MACE-MPA-0 (machine-learned potential) predicts that Hf₂Nb₂CN₃ [I4/mmm] (P = 10 GPa) has a volume of 11.1 Å^3/atom.
rev-vdW-DF2 predicts that CdSnS₂ [P4/nmm] has a theoretical density of 5.073 g/cm³, a mean nearest-neighbour distance of 2.649 angstrom, a lattice parameter a of 4.970 angstrom, a lattice constant c of 7.824 angstrom and a ⟨dNN⟩ (S site, 4-fold coordination) of 2.693 angstrom.